Computed values

When C15H17F2NO2 (P21) is calculated with r²SCAN+rVV10, the heat of formation is -0.2 eV per atom.